| formula | system | functional | remark | result |
|---|---|---|---|---|
| a-InGaZnO4 | O atom (bonded to 2 In and 1 Ga; to 2 In and 2 Ga without the defect; 2.79 Å from the defect) at an O vacancy holding two H (charge +2; as one H on metal and a hydroxyl; the missing O was bonded to 1 Ga and 3 Zn; nearest metals Zn at 1.8 Å, Zn at 1.9 Å, Zn at 2.7 Å, Ga at 3.1 Å and In at 3.4 Å) | r2SCAN meta-GGA | not checked against measurements; a learned potential made the glass; without the cell's charged background, about 0.2 eV higher per unit of positive charge; with the core hole its sign may differ | initial-state O 1s binding-energy shift (relative to its element's mean in the defect-free film) -0.09 eV; initial-state O 1s binding-energy shift (relative to the same atom without the defect) 0.00 eV |
| diffusion of the W vacancy along the coincidence interface of tetragonal WSi2(110) with N-terminated TiN(111) | lattices matched 4:9 by surface cells, in-plane rotation 0.2°, TiN lattice strained to fit by 1.2% and 0.4% | RPBE | the same calculation in r2SCAN missed its lab check; an idealized interface | migration barrier (along [-111]) 4.15 eV; migration barrier (in the plane, perpendicular to [-111]) 6.52 eV; migration barrier in the easiest direction minus the bulk's -1.60 eV; migration barrier in the easiest direction minus the bulk's, plus the segregation energy -4.09 eV |
| gas-phase dissociation ZrCl3(OMe)⁻ → ZrCl3⁻ + OCH3 | - | ωB97M-V//ωB97X-D3(BJ) | not checked against measurements; a ground state's spin is unsure | dissociation energy at 0 K 4.56 eV |
| 4H-SiC | Si–H complex (Si_C–H_i), 4H crystal, hexagonal (h) carbon lattice site, Q = 0, electron spin 1/2, roughly Cs defect geometry | HSE06 hybrid DFT | this charge is never the stable one | net spin on all the C atoms 0.23 electrons; net spin on all the H atoms 0.26 electrons; net spin on all the Si atoms 0.52 electrons |